With rev-vdW-DF2//r2SCAN+rVV10, we obtain for a neutral P atom on N's site in hydrogen-terminated GaN(0001) surface (H on three top atoms in four, 1.05 nm² cell) (remark: r2SCAN+rVV10 missed its lab check; includes a rearrangement of the surface) a segregation energy from the sixth atomic layer to the fourth atomic layer (negative if favourable) of -0.26 eV.